DFT results

Formula, Space group, Case, Theory, Remark, Result
GeSi3, P-4m2, -, r²SCAN, -, unit-cell edge length a 3.886 Å; lattice parameter c 16.47 Å
LaPd2Ga, P63/mmc, -, HSE06, -, calculated band gap 0.0 eV
Ca2PdAu(110) surface, Fm-3m, 12.5-Å-thick slab, HISS+SOC, -, E_vac − E_F 2.9 eV
WPO5, C2/c, "N substituting for O (site 1 of 3), 1 in 20", PBEsol, -, substitution energy E_sub 2.5 eV
Co2NiCu3, P3m1, -, PBEsol, -, formation energy 0.1 eV per atom
Ni2Zn3Sn2, P63/mmc, -, HSE06, -, density of states within about 0.4 eV of the Fermi energy 0.203 states/eV per atom
ScGa2N3(010) surface, Cmc21, 8.6-Å-thick slab, HSE06, -, IP 6.0 eV
FePd6Zn5, C2/m, "neutral He in an interstitial position, supercell of 24 atoms", BEEF-vdW, -, density of states within about 0.4 eV of the Fermi energy 0.389 states/eV per atom; spin polarization near the Fermi level -38.11 %; total spin magnetic moment of the cell 6.673 Bohr magnetons; largest atomic spin magnetic moment 3.012 Bohr magnetons
H4CuBO4Cl, P4/n, "neutral Cl-on-Cu antisite, 44-atom cell, from the pure elements", r²SCAN, -, formation energy 5.5 eV
BaPd2Al3, P6/mmm, "Ni dopant on a Pd site, substitution level 1/12", vdW-DF-C09, doubtful: it includes the strain energy of another functional's geometry, substitution energy E_sub 1.1 eV
Na2O, P42/mnm, -, evGW@r2SCAN, -, calculated band gap 3.2 eV
HfPd2Cu(100) surface, I4/mmm, 3.9-Å-thick slab, PBEsol, -, calculated band gap 0.0 eV
Ga7AlN6P2, Cm, -, HSE06, -, calculated width of the largest electronic gap close to E_F 0.791 eV; calculated energy of the lowest unoccupied state relative to the highest occupied state 0.791 eV
Si5Ge4Sn, C2, -, r²SCAN, -, unit-cell edge length a 12.57 Å; b 5.641 Å; lattice parameter c 8.908 Å; β angle of the conventional unit cell 134.9 deg
Ga3As2Sb, R3, "neutral Ga vacancy (site 4 of 4), 24-atom cell", r²SCAN, -, mean radial displacement of the defect's first coordination shell (positive outward) -0.159 Å; maximum atomic displacement in the host lattice 0.422 Å
Pt5PdTe12, C2/m, -, r²SCAN, -, density of states within about 0.4 eV of the Fermi energy 0.339 states/eV per atom
Ni2AuCu(100) surface, I-4m2, 3.7-Å-thick slab, PBEsol, -, density of states within about 0.2 eV of the Fermi energy 1.345 states/eV per atom; spin polarization near the Fermi level -62.68 %; largest atomic spin magnetic moment 0.518 Bohr magnetons
TaMo5Pt10, Immm, -, HSE06, -, density of states within about 0.4 eV of the Fermi energy 0.759 states/eV per atom; mixing energy relative to Mo3Pt5 and Ta3Pt5 in the Cmmm structure 33.45 meV per atom
Mg3Y3IrPt2(10-10) surface, P-62m, 6.3-Å-thick slab, SG4, doubtful, density of states within about 0.2 eV of the Fermi energy 0.690 states/eV per atom
Y4SiAsS2, P2/m, "In dopant on a Si site, substitution level 1/4", r²SCAN, -, substitution energy E_sub 1.7 eV
ZrTaPtGe2, Cm, -, r²SCAN, -, density of states within about 0.4 eV of the Fermi energy 0.448 states/eV per atom; Voigt–Reuss–Hill shear modulus 53.76 GPa; isotropic Young's modulus in the Voigt–Reuss–Hill (VRH) scheme 146.4 GPa; Poisson's ratio (Hill) 0.362; longitudinal acoustic velocity (polycrystalline average) 4.581 km s⁻¹; transverse elastic wave velocity in the polycrystal 2.130 km s⁻¹
TiAg2Cu3Al4, Cm, "(010) surface, 6.2 Å film", optPBE-vdW, doubtful: it includes the strain energy of another functional's geometry, surface energy per unit area 1.1 J/m²
Sn3Ge2Si7, Cm, -, MS-PBEl, -, density of states within about 0.4 eV of the Fermi energy 0.094 states/eV per atom
La3Pd4, R-3, -, PBEsol, -, density of states within about 0.4 eV of the Fermi energy 0.597 states/eV per atom